Crystal  Symmetry  System  Method  Result
TiTa2Nb3  P4/mmm  -1.5% uniaxial strain along [110]  r²SCAN  a-axis lattice constant 3.290 Å; c-axis lattice parameter 9.876 Å; ρ_calc 10.70 g cm⁻³; average nearest-neighbor distance 2.817 Å; shortest bond length from Nb to its first coordination sphere 2.808 Å; maximum distance from Nb to its first-shell neighbors 2.886 Å
Rb2NaIrCl6  Fm-3m  -  LDA  n_e − n_o 0.000